DFT results

- CH3CH2O adsorbed on Rh(111) precovered with 6.0 Cl per nm², 1.01 nm² cell: rev-vdW-DF2 (remark: this method missed its lab check on clean surfaces) formation energy (against CH4(g), H2O(g) and H2(g)) 1.57 eV, change in adsorption energy from the clean surface (positive if weaker) 0.38 eV
- CF₃C(O)O adsorbed on the Ir (211) facet: r2SCAN+rVV10//rev-vdW-DF2 (remark: the same calculation in rev-vdW-DF2 missed its lab check) formation energy (against H2O(g), CH4(g), HF(g) and H2(g)) 3.19 eV
- COOH adsorbed on Si-terminated PtSi(011) (axes b < a < c): optB88-vdW//rev-vdW-DF2 (remark: the same calculation in rev-vdW-DF2 missed its lab check) formation energy (against H2O(g), CH4(g) and H2(g)) 1.30 eV
- RuHOF₃ adsorbed on the Ru (0001) facet: RPBE//rev-vdW-DF2 (remark: the same calculation in rev-vdW-DF2 missed its lab check) formation energy (against Ru(s), HF(g), H2O(g) and H2(g)) 1.16 eV
- RuF₂ surface species on a RuAl(100) slab with aluminum termination: r2SCAN+rVV10//rev-vdW-DF2 (remark: the same calculation in rev-vdW-DF2 missed its lab check) formation energy (against Ru(s), HF(g) and H2(g)) -1.49 eV
- interstitial F in amorphous In-Ga-Zn oxide (In:Ga:Zn = 2:1:2), at a site where it rests at charge -1 as a fluoride ion, with F bonded to Zn at 1.91 Å, Zn at 2.21 Å, In at 2.40 Å, Fermi level at the conduction band minimum, against ½F2: r²SCAN (remark: a learned potential made the glass; not checked against measurements; one site in one model) formation energy (charge -1) -3.03 eV
- Rh(acac)(CO) adsorbed on Si-terminated MnP-type RhSi(011) (axes b < a < c), acac: acetylacetonate: rev-vdW-DF2 (remark: this method missed its lab check) formation energy (against Rh(s), CH4(g), H2O(g) and H2(g)) 5.06 eV
- Al/Co-terminated CoAl(110) with adsorbed CH₃CHCH: r2SCAN+rVV10//rev-vdW-DF2 (remark: the same calculation in rev-vdW-DF2 missed its lab check; the slab's lower magnetic state isn't used) formation energy (against CH4(g) and H2(g)) 2.10 eV
- SiCH₃ on the Si-terminated IrSi(011) surface (axes b < a < c): rev-vdW-DF2 (remark: this method missed its lab check) formation energy (against CH4(g), SiH4(g) and H2(g)) -0.89 eV
- AlH2 adsorbed on Al/Ir-terminated IrAl(110): optB88-vdW//rev-vdW-DF2 (remark: the same calculation in rev-vdW-DF2 missed its lab check; a bond is so stretched that an adsorbate may be little more than its pieces) formation energy (against Al(s) and H2(g)) -1.94 eV
- O₂ molecule at an interstitial site in amorphous InGaZnO with an In:Ga:Zn ratio of 4:1:1, at a site beside a void where it rests at charge 0 as a triplet O2 molecule, with O bonded to In at 2.49 Å, and O bonded to no metal, Fermi level at the conduction band minimum, against O2 gas: HSE06 (relaxed in HSE06) (remark: a learned potential made the glass; not checked against measurements, and a related check on crystals missed; without dispersion; one site in one model) formation energy (charge -2) 0.19 eV
- CH₃C(CH₂)NCH surface species on a CoSi₂(111) slab with silicon termination: RPBE//rev-vdW-DF2 (remark: the same calculation in rev-vdW-DF2 missed its lab check) formation energy (against CH4(g), NH3(g) and H2(g)) 5.70 eV
- fluorine interstitial defect in amorphous In-Ga-Zn oxide of metal composition In:Ga:Zn = 4:2:3, at a site where it rests at charge -1 as a fluoride ion, with F bonded to Zn at 2.04 Å, In at 2.13 Å, Fermi level at the conduction band minimum, against ½F2: HISS (remark: a learned potential made the glass; not checked against measurements; one site in one model) formation energy (charge -1) -3.56 eV
- P2 adsorbed on Al-terminated θ-CuAl2(001): r2SCAN+rVV10//rev-vdW-DF2 (remark: the same calculation in rev-vdW-DF2 missed its lab check; the surface itself rearranges; some starts fell apart, so it may be short-lived) formation energy (against PH3(g) and H2(g)) -1.60 eV
- CH2C(O)O adsorbed on Ni(111): rev-vdW-DF2 (remark: this method missed its lab check) formation energy (against CH4(g), H2O(g) and H2(g)) 2.53 eV
- Co/Si-terminated CoSi(100) with adsorbed CH₂NC: RPBE//rev-vdW-DF2 (remark: the same calculation in rev-vdW-DF2 missed its lab check) formation energy (against CH4(g), NH3(g) and H2(g)) 3.99 eV
- cyclo[C(CH3)(SiI2)CHCHCHCH] adsorbed on Sc/Si-terminated ScSi(010) (axes c < a < b): r2SCAN+rVV10//rev-vdW-DF2 (remark: the same calculation in rev-vdW-DF2 missed its lab check; a pose with a barely broken bond is lower; some starts fell apart, so it may be short-lived) formation energy (against CH4(g), SiH4(g), HI(g) and H2(g)) 3.84 eV
- O-site N dopant in amorphous InGaZnO (In/Ga/Zn = 1/1/4), at an O site originally bonded to Zn at 1.94 Å, Zn at 1.99 Å, Zn at 2.01 Å, Zn at 2.02 Å, Fermi level at the conduction band minimum, against ½N2 and ½O2: DD-PBE0 (remark: a learned potential made the glass; not checked against measurements, and a related check on crystals missed; one site in one model; may include the glass's own relaxation) formation energy (charge -1) 3.45 eV
- CH2CHC adsorbed on Si-terminated NiSi2(111): r2SCAN+rVV10//rev-vdW-DF2 (remark: the same calculation in rev-vdW-DF2 missed its lab check) formation energy (against CH4(g) and H2(g)) 3.98 eV
- P2 surface species on a Mo₃Si(110) slab with silicon termination: RPBE//rev-vdW-DF2 (remark: the same calculation in rev-vdW-DF2 missed its lab check; a bond is so stretched that an adsorbate may be little more than its pieces) formation energy (against PH3(g) and H2(g)) -1.69 eV
- O interstitial defect in amorphous InGaZnO₄, at a site where it rests at charge 0 as a peroxide ion, with O bonded to Ga at 1.91 Å, In at 2.13 Å, and O bonded to In at 2.19 Å, In at 2.33 Å, Fermi level at the conduction band minimum, against ½O2: r²SCAN (remark: a learned potential made the glass; not checked against measurements, and a related check on crystals missed; one site in one model; includes a lasting rearrangement of the glass) formation energy (charge -2) -0.86 eV
- fluorine interstitial defect in amorphous In-Ga-Zn oxide of metal composition In:Ga:Zn = 3:1:2, at a site where it rests at charge -1 as a fluoride ion, with F bonded to In at 2.17 Å, In at 2.26 Å, Fermi level at the conduction band minimum, against ½F2: HISS (remark: a learned potential made the glass; not checked against measurements; one site in one model) formation energy (charge -1) -4.40 eV
- MoO(OH)I₂ adsorbed on the Mo (111) facet: rev-vdW-DF2 (remark: this method missed its lab check) formation energy (against Mo(s), HI(g), H2O(g) and H2(g)) -7.78 eV
- interstitial H near the interface of SiO2 on the polar faces of 4H-SiC (model 3), 5.0 Å into the 4H-SiC from interface 1, the Si face, (0001), of 4H-SiC against SiO2, bonded to 1 C + 1 Si at charge +1, bonded to 4 Si at charge -1, Fermi level at the VBM of 4H-SiC, against H2 molecules: HSE06 (remark: one site in one model; its depth differs with its charge; not checked against measurements) formation energy (charge -1) 4.18 eV